Calculations on an Al–B defect pair (Al_Si–B_Si) in 3C-SiC in F-43m, #216 (3C polytype, charge -1, Cs symmetry, local vibrational mode: the highest of 2, mainly a stretch of C-B, in a phonon gap) with PBEsol at r2SCAN's lattice (remark: its lab check passed, but had no case like this) yield a harmonic vibrational wavenumber of 704 cm⁻¹.

Calculations on Sn migration by the vacancy mechanism in WC in P-6m2 (on W's site, paired with a vacancy of W) with PBEsol on r2SCAN geometries (remark: not checked against measurements) yield an Eb(solute–vacancy), with Eb > 0 for attraction of 0.86 eV.

With r2SCAN meta-GGA, we obtain for zinc blende GaN with Be on 8.33% of the cation sites and Si on 8.33% of the cation sites (stress-free, one quasi-random Ga40Be4Si4N48 cell) (remark: not checked against measurements) an a-axis lattice parameter of 4.429 angstrom.

With DFT (PBEsol), we obtain for a Ti vacancy in a stack of amorphous HfO2 and amorphous SiO2 between TiN(001) electrodes with 1.7 more O per nm² (4.2 Å inside the electrode from interface 1 (with the amorphous HfO2), at a site bonded to 6 N, 8.6×10¹³ per cm²) (remark: one site in one model; only its sign was checked against measurements) a shift of the metal/oxide barrier for electrons (positive toward higher effective work function) of -0.02 eV.